{"compound": "a 3-atom W cluster on bare RuO2(110)", "system": "lowest form found, including any reaction with the surface", "method": "RPBE", "remark": "the same calculation in r2SCAN+rVV10 missed its lab check; it reacts with the surface, and a lower structure may well be missing; the slab's magnetism may be an artefact", "average adatom–adatom binding energy per atom of the cluster, isolated-adatom reference (positive = attractive) [eV]": -0.29, "excess energy per atom relative to the bulk metal [eV]": -0.69, "mean adsorption energy per atom relative to free atoms (positive = exothermic) [eV]": 8.35}
{"compound": "unsupported (100) nanosheet comprising 6 cationic layers of antipolar Pbca-HfO₂", "system": "indices w.r.t. 10.0×5.2×5.0 Å cell, O swapped for 2 Cl on both sides, 1× per side per 26 Å²", "method": "HSE06 on r²SCAN+rVV10 geometries", "remark": "not checked against measurements", "surface energy σ (mean of both faces, relative to the crystal and free HCl and H2O at 0 K) [J/m^2]": 1.18, "E − E_ref (ref.: bulk monoclinic P21/c with isolated HCl and H₂O at 0 K) [meV per cation]": 379.9, "energy of the parent bulk crystal relative to the bulk monoclinic (P21/c) phase [meV per cation]": 57.8, "reaction energy relative to the bare film per O replaced by 2 Cl, consuming HCl and releasing H₂O (negative if favorable) [eV]": -1.269, "unsigned vacuum potential jump ΔV_vac between opposite faces [eV]": 0.00, "ionisation potential shift relative to the clean slab (measured from the bulk valence band maximum, averaged over the two faces) [eV]": 1.09}
{"compound": "Pca21-phase HfO₂ doped with 6.25% Gd and 6.25% Sc (cation-site basis) and containing 3.12% compensating O vacancies (O-site basis)", "system": "zero stress, single Hf₂₈Gd₂Sc₂O₆₂ SQS cell, homogeneous polarization switching with polar and spacer layers interchanged", "method": "PBEsol", "remark": "not checked against measurements", "switching barrier E_b [meV per formula unit]": 43.1, "energy of the switched state relative to the initial state, with the dopant sites unchanged [meV per formula unit]": 17.2, "ferroelectric polarization P_s along c, half of the total reversal 2P_s [μC/cm²]": 45.1}
{"compound": "InP (space group F-43m) doped with 6.1×10²⁰ cm⁻³ Sn occupying 3.12% of the In sublattice", "system": "periodic doping, neutral charge state, lattice vectors held at pristine r2SCAN+rVV10 values, SOC off", "method": "r²SCAN", "remark": "not checked against measurements", "doped-to-undoped band velocity ratio at the Fermi surface, corrected for supercell band folding": 0.96, "unfolded spectral weight at the Fermi level [%]": 95, "proportion of the band's wavefunction weight on Sn sites at E = E_F [%]": 5.4, "wavefunction weight of the undoped band on the replaced atom at k_F [%]": 1.9}
{"compound": "monoclinic (P21/c) ZrO2 with Ce on 12.5% of the cation sites", "system": "clamped to the polar phase's (001) plane at 0% biaxial strain, in its own lowest orientation, one quasi-random Zr28Ce4O64 cell", "method": "r²SCAN+rVV10", "remark": "not checked against measurements", "smallest pseudocubic lattice constant [Å]": 5.112, "intermediate pseudo-cubic cell parameter [Å]": 5.307, "longest cell edge in the pseudocubic setting [Å]": 5.318}
{"compound": "reaction CH2* → CH* + H* on Si-terminated ZrSi2(021) (axes c < a < b)", "method": "r²SCAN+rVV10//rev-vdW-DF2", "remark": "not checked against measurements", "energy change of the surface reaction, each species adsorbed on its own [eV]": -0.44}
{"compound": "clean (0001) facet of Ru", "system": "tricarbonyl(1,3-cyclohexadiene)ruthenium adsorbed on a full inhibitor layer of trimethoxy(propyl)silane (bound by Si(nPr)(OMe)3 → SiC6H15O3* + ½ H2; 1.9 per nm²), 1.57 nm² supercell, gas pressure 10 Pa", "method": "transition-state theory on r²SCAN+rVV10", "remark": "not checked against measurements; it binds more strongly between the inhibitors; with estimated vibrations", "log10(equilibrium coverage) of the molecularly adsorbed species at 250 °C, as a fraction of sites and with reactions neglected": -8.2}
{"compound": "MoO(OH)Cl₂* → MoO₂Cl₂* + H* on the Si-terminated Mo₅Si₃(110) surface", "method": "RPBE//rev-vdW-DF2", "remark": "a bond is so stretched that an adsorbate may be little more than its pieces; a lower path, on which other bonds change too, may exist; the barrier may be far too high, as the path may not begin at the reactant's lowest pose", "activation barrier relative to the adsorbed reactant [eV]": 1.63}
{"compound": "otherwise clean GaN(10-10) surface", "system": "reaction Al(CH3)3(g) + NH2* → NH(Al(CH3)2)* + CH4(g) (exchange with a surface group; the two bonds swap partners) at a surface Ga atom, neighbouring N atom carrying H, lateral cell area 1.32 nm²", "method": "r²SCAN+rVV10", "change in activation energy on including ZPE, with the adsorbed state as the initial state [eV]": -0.17, "ZPE contribution to the saddle-point energy relative to the separated reactants [eV]": -0.03, "zero-point energy correction to the adsorption energy before reaction [eV]": 0.14, "ZPE contribution to the overall reaction energy, with reactants and products both at infinite separation [eV]": 0.02}
{"compound": "amorphous InGaZnO4 of low density (4.75 g/cm³)", "system": "Ga atom (neighbours O at 1.83, 1.92, 1.92 and 2.06 Å; H at 1.71 Å; nearest metal Zn at 2.89 Å; 1.71 Å from the defect) at interstitial H (charge -1; as H on metal; nearest metals Ga at 1.7 Å, In at 2.0 Å, In at 2.4 Å, In at 3.2 Å and Ga at 3.4 Å)", "method": "HSE06 on r²SCAN geometries", "remark": "such values missed their lab check; a learned potential made the glass; usually not the lowest form at this charge", "quadrupole interaction constant C_Q of the ⁷¹Ga nucleus [MHz]": 16.0, "quadrupolar asymmetry parameter η_Q": 0.81}
{"compound": "Mo(110), with half a layer of O in threefold hollows (2×1)", "system": "reaction H2 → H* + H* (with one H going to the surface's O), 1.12 nm² cell", "method": "r²SCAN+rVV10", "bond distance of the new H-O bond in the final state [Å]": 0.96}
{"compound": "zinc oxide (ZnO)", "system": "O vacancy adjacent to an O vacancy, charge +1, spin 1/2, about C1 symmetry, nucleus: O with 4 Zn at 1.93 to 2.00 Å, 3.8 Å from the atom with the most spin", "method": "DD-PBE0 on HSE06 geometries", "remark": "this charge is never the stable one", "isotropic ¹⁷O HFCC [MHz]": -18.0, "axial component of the ¹⁷O hyperfine tensor, (A∥ − A_iso)/2 [MHz]": -3.58, "nuclear quadrupole coupling constant of ¹⁷O [MHz]": -0.84, "atomic spin population (Voronoi partitioning) [electrons]": 0.024}